Calculated properties

With optB88-vdW//rev-vdW-DF2, we obtain for Ti(CH3)2_ad + H_ad → Ti(CH3)_ad + CH4_ad on TiSi(210) (Si-terminated, b < c < a) (remark: the same calculation in rev-vdW-DF2 missed its lab check; the saddle is only one stage's, and another may be higher; a lower minimum lies just before the saddle; DFT didn't follow the whole path) an activation energy relative to the separately adsorbed reactants of 0.75 eV.
Calculations on the C_{i} defect in alpha-Al2O3 (charge +1, spin 1/2, about C1 symmetry, nucleus: Al with 6 O at 1.82 to 2.11 Å, 2.77 Å from the atom with the most spin) with PBEsol on HSE06 geometries (remark: this charge is never the stable one; the isotropic part lacks core polarization) yield a ²⁷Al isotropic hyperfine coupling constant of 36.2 MHz and a b(²⁷Al) = (A_∥ − A_iso)/2 of 2.00 MHz.
With optB88-vdW//r²SCAN+rVV10, we obtain for the reaction O-H* + Ru(EtCp)2 → O-Ru(EtCp)* + EtCpH (Ru(EtCp)2 = bis(ethylcyclopentadienyl)ruthenium) at a full inhibitor layer of aniline (bound by aniline + OH* → C6H6N* + H2O; 2.3 per nm²), less one molecule per cell, on hydroxylated m-ZrO2(-111) surface (4.5 bridging OH/nm²) (1.33 nm² surface unit cell) (remark: not checked against measurements) an energy of the adsorbed products relative to the separated reactants of 0.22 eV.
With r²SCAN + Boltzmann transport, we obtain for MnP-type RhSi(010) surface with an annealed, randomly deposited O coverage of 7.8 nm⁻² (mean over 2 configurations, 142 Å² surface unit cell) (remark: this method missed its lab check on pure metals) a 1 − p, with p the Fuchs specularity parameter (0 for specular reflection) of 0.949, a surface-scattering contribution to the resistivity–thickness product per surface, thick-film limit, averaged over current directions of 189.07 μΩ cm nm, a surface-scattering contribution to the resistivity–thickness product per surface, thick-film limit, current along [100] of 330.64 μΩ cm nm and a surface-scattering contribution to the resistivity–thickness product per surface, thick-film limit, current along [001] of 48.94 μΩ cm nm.